Computed values

According to r²SCAN-D4/SMD//B3LYP-D4, the aqueous cleavage of the Si-O bond of Si(OH)3-OB(OH)3⁻ (a cluster model of borosilicate glass) by HO2⁻ (keeping its O-O bond) (3 further explicit waters, etchant at 1 mol/L, associative path) (remark: this method missed its lab check; continuum solvation is poor at so high a charge) has a ΔG‡(25 °C, largest rise from reactants or any earlier minimum) of 60.6 kJ mol⁻¹ and a log10 of the per-bond transition state theory rate in s⁻¹ at 25 °C in 1 M etchant of 2.2.
At the ωB97M-V/C-PCM//B3LYP-D4 level, the aqueous cleavage of the Si-O bond of SiF-O at a corner of the prism Si6O9, on the edge between its two triangles, whose other corners bear H (a cluster model of SiO2) by HF with H3O⁺ (3 further explicit waters, etchant at 1 mol/L, its parts already together, an alternative to the lowest path found, associative path) (remark: this method missed its lab check) shows a ΔG‡(25 °C, largest rise from reactants or any earlier minimum) of 72.2 kJ mol⁻¹.
According to PBE0-D3(BJ)/SMD//B3LYP-D4, H3O⁺-assisted Si–O bond scission of Si(OH)3-OH by aqueous H3PO4 (associative mechanism, not the lowest pathway located, 3 additional explicit waters, preformed etchant complex at 1 mol/L) (remark: this method missed its lab check) has a ΔG‡(25 °C, largest rise from reactants or any earlier minimum) of 64.9 kJ mol⁻¹.
At the ωB97M-V/SMD//B3LYP-D4 level, the Si–Si oxidation reaction between the ClO⁻ anion and the SiH(SiH3)(OH)–SiH3 molecular cluster model of silicon in water (3 further explicit waters, etchant at 1 mol/L, a second alternative to the lowest path found, multistep oxidation) (remark: this method missed its lab check; only the oxidant's O transfer was searched, and its Cl transfer may be much faster) shows a ΔG‡(25 °C, largest rise from reactants or any earlier minimum) of 48.8 kJ mol⁻¹.
At the r²SCAN-D4/SMD//B3LYP-D4 level, H3PO4 attack on a Si(OH)3-OSi(OH)2F cluster representing SiO2 with Si–O bond rupture in aqueous medium (1 M etchant, 3 more waters treated explicitly, associative channel, distinct from the lowest-lying path found) (remark: this method missed its lab check) shows a ΔG‡(25 °C, largest rise from reactants or any earlier minimum) of 69.2 kJ mol⁻¹.
At the PBE0-D3(BJ)/SMD//B3LYP-D4 level, the aqueous cleavage of the Si-P bond of Si(OH)3-PH2 (a cluster model of phosphorus-doped silicon) by F⁻ (extra explicit waters: 3, etchant: 1 M, mechanism: associative) (remark: this method missed its lab check) shows a ΔG‡(25 °C, largest rise from reactants or any earlier minimum) of 40.5 kJ mol⁻¹ and a log10 of the per-bond transition state theory rate in s⁻¹ at 25 °C in 1 M etchant of 5.7.
At the ωB97M-V/C-PCM//B3LYP-D4 level, the aqueous cleavage of the Si-Sb bond of SiH2(OH)-SbH2 (a cluster model of antimony-doped silicon) by HF2⁻ with NH4⁺ (with 3 extra water molecules treated explicitly, 1 mol L⁻¹ preassembled etchant, via an associative pathway) (remark: this method missed its lab check) shows a ΔG‡(25 °C, largest rise from reactants or any earlier minimum) of 49.8 kJ mol⁻¹ and a log₁₀(k_TST/s⁻¹) per bond (25 °C, [preassociated etchant] = 1 M) of 4.1.
At the ωB97M-V/SMD//B3LYP-D4 level, the NH3-assisted oxidation by H2O2 in water of the Ge-Si bond in a Ge(SiH3)3-SiH3 cluster representing SiGe (explicit solvation +3 H2O, 1 M etchant, components pre-bound, alternative to the lowest path located, stepwise oxidation) (remark: this method missed its lab check; ωB97M-V's barriers for Ge and SiGe are far above those from measured etch rates) shows a ΔG‡(25 °C, largest rise from reactants or any earlier minimum) of 66.1 kJ mol⁻¹.
According to ωB97M-V/SMD//B3LYP-D4, the aqueous cleavage of the Si-N bond of SiF3-N(SiH3)2 (a cluster model of silicon nitride) by HF2⁻ (6 further explicit waters, etchant at 1 mol/L, associative path) (remark: this method missed its lab check; rough, as its top isn't a saddle; ωB97M-V's Si-N barriers are far below those from measured etch rates) has a ΔG‡(25 °C, largest rise from reactants or any earlier minimum) of 38.2 kJ mol⁻¹, a log10 of the per-bond transition state theory rate in s⁻¹ at 25 °C in 1 M etchant of 6.1 and a log10 of the bimolecular Eyring rate constant per bond (L mol⁻¹ s⁻¹, 25 °C, dilute limit) of 6.1.
According to r²SCAN-D4/SMD//B3LYP-D4, oxidation of the Si-H bond of Si(SiH3)F2-H by peracetic acid in HF-containing aqueous solution, Si(SiH3)F2-H modelling Si (stepwise oxidation mechanism, with 3 additional explicit waters, etchant as a preformed complex at 1 M) (remark: this method missed its lab check) has a ΔG‡(25 °C, largest rise from reactants or any earlier minimum) of 26.9 kJ mol⁻¹ and a log₁₀(k_TST/s⁻¹) per bond (25 °C, [preassociated etchant] = 1 M) of 8.1.
At the PBE0-D3(BJ)/SMD//B3LYP-D4 level, the aqueous cleavage of the Si-N bond of Si(OSiH3)2(NH2)-NHSiH3 (a cluster model of silicon oxynitride) by H2F3⁻ (3 further explicit waters, etchant at 1 mol/L, associative path) (remark: this method missed its lab check; probably overstates the barrier, as another protonated group would leave first; ωB97M-V's Si-N barriers are far below those from measured etch rates) shows a ΔG‡(25 °C, largest rise from reactants or any earlier minimum) of 51.8 kJ mol⁻¹ and a log10 of the per-bond transition state theory rate in s⁻¹ at 25 °C in 1 M etchant of 3.7.
At the LC-ωPBE-D3(BJ)/SMD//B3LYP-D4 level, the attack of aqueous HF on SiH(SiH3)2–H (molecular model of Si) with Si–H bond rupture (extra explicit waters: 4, etchant: 1 M, mechanism: associative) (remark: this method missed its lab check) shows a ΔG‡(25 °C, largest rise from reactants or any earlier minimum) of 89.4 kJ mol⁻¹ and a log10 of the per-bond transition state theory rate in s⁻¹ at 25 °C in 1 M etchant of -2.9.
According to PBE0-D3(BJ)/SMD//B3LYP-D4, the aqueous oxidation of the Si-Si bond of SiH(SiH3)2-SiH3 (a cluster model of silicon) by HO2⁻ (6 further explicit waters, etchant at 1 mol/L, multistep oxidation) (remark: this method missed its lab check) has a ΔG‡(25 °C, largest rise from reactants or any earlier minimum) of 56.7 kJ mol⁻¹ and a log10 of the per-bond transition state theory rate in s⁻¹ at 25 °C in 1 M etchant of 2.9.
At the r²SCAN-D4/SMD//B3LYP-D4 level, the aqueous cleavage of the Ge-O bond of GeH2(GeH3)-OH (a cluster model of germanium) by OH⁻ (extra explicit waters: 3, etchant: 1 M, mechanism: associative) (remark: this method missed its lab check) shows a ΔG‡(25 °C, largest rise from reactants or any earlier minimum) of 34.9 kJ mol⁻¹ and a log10 of the per-bond transition state theory rate in s⁻¹ at 25 °C in 1 M etchant of 6.7.
According to ωB97M-V/C-PCM//B3LYP-D4, aqueous Sn-O scission with HF2⁻ as the etching species (Sn(OH)2F-OSn(OH)3 cluster for SnO2) (pathway other than the lowest located, new ligand first coordinates at the metal center, 3 additional waters treated explicitly, 1 molar etchant) (remark: this method missed its lab check; the metal has fewer neighbors than in many solids, so may react far more easily than its film; the metal may hold too few waters; ωB97M-V's barriers on metals are below measured ones; forms with a further bridge, which can be much lower, were left out) has a ΔG‡(25 °C, largest rise from reactants or any earlier minimum) of 79.7 kJ mol⁻¹.
At the ωB97M-V/C-PCM//B3LYP-D4 level, the aqueous cleavage of the Si-C bond of Si(OH)2-CH2 in the ring Si(OH)2CH2(SiH2CH2) (a cluster model of SiC or SiCO) by water (3 further explicit waters, in pure water, direct path with no adduct) (remark: this method missed its lab check) shows a ΔG‡(25 °C, largest rise from reactants or any earlier minimum) of 128.0 kJ mol⁻¹ and a log10 of the per-bond transition state theory rate in s⁻¹ at 25 °C in pure H2O of -9.6.
According to LC-ωPBE-D3(BJ)/SMD//B3LYP-D4, the aqueous cleavage of the Si-O bond of Si(OH)2-O in the ring Si(OH)2O(SiH2O) (a cluster model of strained SiO2) by OH⁻ with N(CH3)4⁺ (with 3 extra water molecules treated explicitly, 1 mol L⁻¹ preassembled etchant, via an associative pathway) (remark: this method missed its lab check) has a ΔG‡(25 °C, largest rise from reactants or any earlier minimum) of 31.9 kJ mol⁻¹ and a log₁₀(k_TST/s⁻¹) per bond (25 °C, [preassociated etchant] = 1 M) of 7.2.
At the ωB97M-V/SMD//B3LYP-D4 level, the Si–Si oxidation reaction between the HO2⁻ anion and the SiH2(SiH3)–SiH3 molecular cluster model of silicon in water (6 more waters included explicitly, 1 mol dm⁻³ etchant, oxidation proceeds stepwise) (remark: this method missed its lab check) shows a ΔG‡(25 °C, largest rise from reactants or any earlier minimum) of 58.1 kJ mol⁻¹, a log10 of the per-bond transition state theory rate in s⁻¹ at 25 °C in 1 M etchant of 2.6 and a log10 of the bimolecular Eyring rate constant per bond (L mol⁻¹ s⁻¹, 25 °C, dilute limit) of 2.6.
According to PBE0-D3(BJ)/SMD//B3LYP-D4, Ge-Ge bond cleavage by F⁻ in the germanium cluster model Ge(GeH3)(OH)2-GeH3 in water (extra explicit waters: 4, etchant: 1 M, mechanism: associative) (remark: this method missed its lab check; ωB97M-V's barriers for Ge and SiGe are far above those from measured etch rates) has a ΔG‡(25 °C, largest rise from reactants or any earlier minimum) of 106.8 kJ mol⁻¹ and a log10 of the per-bond transition state theory rate in s⁻¹ at 25 °C in 1 M etchant of -5.9.
According to ωB97M-V/SMD//B3LYP-D4, the reaction of the F⁻ anion with Zr(OH)3–OZr(OH)3 (model compound for ZrO2) that cleaves the Zr–O linkage in water (6 additional explicit water molecules, 1 M etchant, pathway in which the metal first binds the incoming group) (remark: this method missed its lab check; the metal has fewer neighbors than in many solids, so may react far more easily than its film; the metal may hold too few waters; ωB97M-V's barriers on metals are below measured ones; forms with a further bridge, which can be much lower, were left out) has a ΔG‡(25 °C, largest rise from reactants or any earlier minimum) of 54.1 kJ mol⁻¹ and a log10 of the per-bond transition state theory rate in s⁻¹ at 25 °C in 1 M etchant of 3.3.
At the DLPNO-CCSD(T)/CBS//B3LYP-D4 plus ωB97M-V/SMD solvation level, aqueous Si-O scission with OH⁻ as the etching species (SiF3-OSiH3 cluster for SiO2) (extra explicit waters: 2, etchant: 1 M, mechanism: associative) (remark: this method missed its lab check) shows a ΔG‡(25 °C, largest rise from reactants or any earlier minimum) of 85.4 kJ mol⁻¹ and a log10 of the per-bond transition state theory rate in s⁻¹ at 25 °C in 1 M etchant of -2.2.
According to ωB97M-V/SMD//B3LYP-D4, HF-induced Ge-Ge bond breaking in GeH2(GeH3)-GeH3 (a germanium cluster model) in water (2 additional explicit water molecules, 1 M etchant, direct pathway without adduct formation) (remark: this method missed its lab check; ωB97M-V's barriers for Ge and SiGe are far above those from measured etch rates) has a ΔG‡(25 °C, largest rise from reactants or any earlier minimum) of 173.1 kJ mol⁻¹, a log10 of the per-bond transition state theory rate in s⁻¹ at 25 °C in 1 M etchant of -17.5 and a log10 of the bimolecular Eyring rate constant per bond (L mol⁻¹ s⁻¹, 25 °C, dilute limit) of -17.5.
At the ωB97M-V/SMD//B3LYP-D4 level, the aqueous oxidation of the Si-H bond of Si(SiH3)(OH)2-H (a cluster model of silicon) by H2O2 with HCl (3 further explicit waters, etchant at 1 mol/L, its parts already together, an alternative to the lowest path found, one-step oxidation) (remark: this method missed its lab check; probably too high, as this functional overestimates saddles with a long O-O bond) shows a ΔG‡(25 °C, largest rise from reactants or any earlier minimum) of 122.1 kJ mol⁻¹.
According to PBE0-D3(BJ)/SMD//B3LYP-D4, the aqueous oxidation of the Cd-Te bond of Cd(OH)(H2O)2-TeH (a cluster model of CdTe) by H2O2 (3 further explicit waters, etchant at 1 mol/L, a second alternative to the lowest path found, multistep oxidation) (remark: this method missed its lab check; rough, as a constrained structure stands in for a saddle; the metal has fewer neighbors than in many solids, so may react far more easily than its film; the metal may hold too few waters; ωB97M-V's barriers on metals are below measured ones) has a ΔG‡(25 °C, largest rise from reactants or any earlier minimum) of 94.6 kJ mol⁻¹.
At the ωB97M-V/C-PCM//B3LYP-D4 level, the Si-O bond-breaking step in wet etching of SiO2 (modeled by the Si(OSiH3)(OH)2-OH cluster) by liquid water (pure water, 3 explicit water molecules added, associative alternative to the lowest pathway identified) (remark: this method missed its lab check) shows a ΔG‡(25 °C, largest rise from reactants or any earlier minimum) of 92.1 kJ mol⁻¹.
According to ωB97M-V/SMD//B3LYP-D4, HF-induced Ge-H bond rupture in the Ge(SiH3)3-H cluster of SiGe, with H3O⁺, in water (with 3 extra waters treated explicitly, 1 mol L⁻¹ preassembled etchant, direct pathway involving no adduct) (remark: this method missed its lab check; ωB97M-V's barriers for Ge and SiGe are far above those from measured etch rates) has a ΔG‡(25 °C, largest rise from reactants or any earlier minimum) of 141.3 kJ mol⁻¹ and a log₁₀(k_TST/s⁻¹) per bond (25 °C, [preassociated etchant] = 1 M) of -12.0.
According to PBE0-D3(BJ)/SMD//B3LYP-D4, the aqueous oxidation of the Si-H bond of SiH2(CH3)-H (a cluster model of hydrogen-rich SiC or SiCO) by H2O2 (3 additional explicit waters, etchant concentration 1 mol L⁻¹, via a stepwise oxidation mechanism, not the lowest route located) (remark: this method missed its lab check) has a ΔG‡(25 °C, largest rise from reactants or any earlier minimum) of 136.1 kJ mol⁻¹.
At the PBE0-D3(BJ)/SMD//B3LYP-D4 level, the HF-assisted oxidation by H2O2 in water of the Si-Ge bond in a Si(GeH3)2(OH)-GeH3 cluster representing SiGe (stepwise oxidation mechanism, with 3 additional explicit waters, etchant as a preformed complex at 1 M) (remark: this method missed its lab check; a structure keeps a stray imaginary mode; ωB97M-V's barriers for Ge and SiGe are far above those from measured etch rates) shows a ΔG‡(25 °C, largest rise from reactants or any earlier minimum) of 82.5 kJ mol⁻¹ and a log₁₀(k_TST/s⁻¹) per bond (25 °C, [preassociated etchant] = 1 M) of -1.7.
According to PBE0-D3(BJ)/SMD//B3LYP-D4, Si-H bond oxidation by H2SO5 in water, with the Si(OSiH3)3-H cluster representing silicon's native oxide (stepwise oxidation mechanism, with 3 additional explicit waters, etchant as a preformed complex at 1 M) (remark: this method missed its lab check) has a ΔG‡(25 °C, largest rise from reactants or any earlier minimum) of 108.2 kJ mol⁻¹ and a log₁₀(k_TST/s⁻¹) per bond (25 °C, [preassociated etchant] = 1 M) of -6.2.
At the r²SCAN-D4/SMD//B3LYP-D4 level, cleavage of SiH2(SiH3)-H at the Si-H bond by OH⁻ in the presence of N(CH3)4⁺ in aqueous solution, as a model of silicon (with 3 extra water molecules treated explicitly, 1 mol L⁻¹ preassembled etchant, via an associative pathway) (remark: this method missed its lab check) shows a ΔG‡(25 °C, largest rise from reactants or any earlier minimum) of 53.8 kJ mol⁻¹ and a log₁₀(k_TST/s⁻¹) per bond (25 °C, [preassociated etchant] = 1 M) of 3.4.
According to ωB97M-V/SMD//B3LYP-D4, the aqueous cleavage of the Si-N bond of Si(OH)3-NHSi(NH2)3 (a cluster model of silicon nitride) by F⁻ (3 further explicit waters, etchant at 1 mol/L, associative path) (remark: this method missed its lab check; ωB97M-V's Si-N barriers are far below those from measured etch rates) has a ΔG‡(25 °C, largest rise from reactants or any earlier minimum) of 72.2 kJ mol⁻¹, a log10 of the per-bond transition state theory rate in s⁻¹ at 25 °C in 1 M etchant of 0.1 and a log10 of the bimolecular Eyring rate constant per bond (L mol⁻¹ s⁻¹, 25 °C, dilute limit) of 0.1.
At the ωB97M-V/SMD//B3LYP-D4 level, the aqueous cleavage of the Si-N bond of SiF3-N(SiH3)2 (a cluster model of silicon nitride) by OH⁻ (no further explicit waters, etchant at 1 mol/L, associative path) (remark: this method missed its lab check; with so few waters the barrier may be far off; ωB97M-V's Si-N barriers are far below those from measured etch rates) shows a ΔG‡(25 °C, largest rise from reactants or any earlier minimum) of 100.1 kJ mol⁻¹ and a log10 of the per-bond transition state theory rate in s⁻¹ at 25 °C in 1 M etchant of -4.7.